{"formula": "Lu2Rh3Ge", "sg": "R-3m", "xc": "optB88-vdW", "ΔHf [eV per atom]": -0.9}
{"formula": "HgCa2F6", "sg": "Immm", "case": "-2.4% biaxial strain in the (001) plane", "xc": "GGA-PBEsol", "lowest optical phonon frequency at Γ (imaginary shown as negative) [cm^-1]": 100.1, "average ε∞": 2.737, "polarization-averaged long-wavelength refractive index": 1.654}
{"formula": "Zr3Zn2O8", "sg": "C2/m", "xc": "PBE0", "calculated Eg (direct) [eV]": 5.995}
{"formula": "PtTi3Hf2", "sg": "R-3m", "xc": "HSEsol", "remark": "without LO-TO splitting", "highest Γ-point phonon frequency [cm^-1]": 383}